Crystal & Symmetry & Case & Method & Remark & Result \\
\hline
diamond cubic Si & Fd-3m & Mo on Si's site, charge -1, spin 1/2, about D2d symmetry, nucleus: Si with 3 Si at 2.35 to 2.36 Å and 1 Mo at 2.41 Å, 2.41 Å from the atom with the most spin, mean of 4 alike & PBEsol on HSE06 geometries & - & N↑ − N↓ in the atom's Voronoi cell 0.017 electrons \\
3C-SiC & F-43m, #216 & vacancy–O complex (V_Si–O_C), 3C polytype, charge 0, spin 1, about C3v symmetry, nucleus: Si with 4 C at 1.88 to 1.89 Å, 4.66 Å from the atom with the most spin, mean of 6 alike & DD-PBE0 on HSE06 geometries & - & N↑ − N↓ in the atom's Voronoi cell 0.004 electrons \\
monoclinic HfO2 & P21/c, #14 & Fe substituting for Hf (Fe_Hf), charge -1, spin 5/2, about C1 symmetry, nucleus: Hf with 7 O at 2.02 to 2.26 Å, 3.81 Å from the atom with the most spin & HSE06 & - & N↑ − N↓ in the atom's Voronoi cell 0.008 electrons; integrated s spin density inside the atomic PAW sphere 0.001 electrons; site-projected net spin of p character (PAW sphere) 0.001 electrons; atomic d spin population ρd (PAW sphere) 0.007 electrons \\
zinc-blende GaAs & F-43m, #216 & vacancy on the As sublattice (V_As), charge +2, spin 1/2, about C3v symmetry, nucleus: Ga with 3 As at 2.41 to 2.42 Å, with the most spin, mean of 3 alike & HSE06 & this charge is never the stable one & N↑ − N↓ in the atom's Voronoi cell 0.194 electrons; integrated s spin density inside the atomic PAW sphere 0.008 electrons; site-projected net spin of p character (PAW sphere) 0.078 electrons; atomic d spin population ρd (PAW sphere) 0.001 electrons \\
zinc-blende SiGe & F-43m, #216 & H–C complex (H_i–C_Si), an ordered alloy, charge 0, spin 1/2, about C3v symmetry, nucleus: Ge with 1 H at 2.16 Å and 3 Si at 2.35 Å, with the most spin & HSE06 & - & N↑ − N↓ in the atom's Voronoi cell 0.432 electrons; integrated s spin density inside the atomic PAW sphere 0.020 electrons; site-projected net spin of p character (PAW sphere) 0.264 electrons; atomic d spin population ρd (PAW sphere) -0.001 electrons \\
low quartz (SiO2) & - & H–F complex (H_i–F_O), charge +1, spin 1/2, about C1 symmetry, nucleus: F with 2 Si at 1.73 to 1.79 Å, part of the defect, 3.77 Å from the atom with the most spin & PBEsol on HSE06 geometries & this charge is never the stable one & N↑ − N↓ in the atom's Voronoi cell 0.001 electrons \\
β-Si3N4 & - & Fe interstitial defect (Fe_i), charge +2, spin 2, about Ci symmetry, nucleus: Si with 4 N at 1.72 to 1.78 Å, 3.47 Å from the atom with the most spin, mean of 2 alike, the highest in isotropic coupling's size of 3 such & r2SCAN on HSE06 geometries & - & N↑ − N↓ in the atom's Voronoi cell 0.001 electrons \\
monoclinic ZrO2 & - & O self-interstitial (O_i), charge -1, spin 1/2, about C1 symmetry, nucleus: O with 3 Zr at 2.05 to 2.16 Å, 2.52 Å from the atom with the most spin & r2SCAN on HSE06 geometries & this charge is never the stable one & N↑ − N↓ in the atom's Voronoi cell 0.038 electrons \\